First-principles data

| Crystal | Space group | Method | Remark | Result |
|---|---|---|---|---|
| In4NAs3 | P3m1 | hybrid DFT (HSE06) | - | average DOS within approximately ±0.2 eV of the Fermi level 0.052 states/eV per atom |
| VCu8 | #139 | hybrid DFT (HSE06) | not the ground state | average DOS within approximately ±0.2 eV of the Fermi level 0.289 states/eV per atom; spin polarization P close to the Fermi level -0.80 %; maximum local spin moment 2.346 μB |